TeSe3 (Im-3m, #229) by SevenNet-l3i5 (machine-learned potential) → mean atomic volume 24.7 Å^3/atom
TiCrTa2O8 (Imm2, #44) by CHGNet 0.3.0 (machine-learned potential) → mean atomic volume 11.5 Å^3/atom
InGaSc2O6 (R3, #146) by MACE-MPA-0 (machine-learned potential) → mean atomic volume 11.8 Å^3/atom
Cs5RbCl6 (P-3m1, #164) by GGA-PBEsol → mean atomic volume 40.0 Å^3/atom